## IrAl (CsCl prototype), Σ3 (112)[1-10] symmetric tilt GB, O interstitial, one solute atom per 0.88 nm²
DFT-r2SCAN results
remark: not checked against measurements
segregation energy from an interstitial site in bulk IrAl (negative if bound) (most stable site): -2.06 eV

## interstitial O at the coincidence interface of IrAl(110) with Ta-terminated WC-type TaN(0001), one solute atom per 1.14 nm², matched at 9:16 surface cells, rotated by 5.9°, TaN strained by -0.4% and -4.2%
DFT-PBEsol results
remark: not checked against measurements; an idealized interface, with no sites tried inside the TaN
segregation energy from an interstitial site in bulk IrAl (negative if bound) (most stable site): -3.36 eV

## interstitial B at the metastable form of the coincidence interface of IrAl(110) with O-terminated α-quartz SiO2(0001), one solute atom per 1.27 nm², matched at 10:6 surface cells, rotated by 0°, SiO2 strained by 1.4% and -0.6%
RPBE results
remark: not checked against measurements; an idealized interface, with no sites tried inside the SiO2; the partner has distorted; the clean interface may be only metastable
segregation energy from an interstitial site in bulk IrAl (negative if bound) (most stable site): -5.06 eV